First-principles data

Q: What does r2SCAN give for Ta₇W intermetallic [Im3̄m]?
A: The bulk modulus is 216 GPa.

Task: estimate the r2SCAN+rVV10 result for ZnPdO3 [R-3].
Answer: bulk modulus 191 GPa

Task: estimate the PBEsol result for TiTaRe₂ intermetallic [R3̄m].
Answer: bulk modulus 273 GPa

Task: estimate the r2SCAN+rVV10 result for Cs₄HgCdSn₂ intermetallic [P1̄].
Answer: bulk modulus 12 GPa